{"formula": "rhombohedral MoS2", "case": "2D slab, N = 3 layers", "xc": "GGA-PBEsol", "remark": "doubtful", "electron affinity [eV]": 4.3, "measured": "MoS2 (P63/mmc): electron affinity 4 eV"}
{"formula": "Nb2WMoSe8", "sg": "Pmm2", "case": "neutral vacant Se site (VSe) (next to 2 Mo and 1 Nb), 24-atom supercell", "xc": "r2SCAN+D3(BJ)", "mean outward shift of the defect site's first shell of neighbours [Å]": -0.136}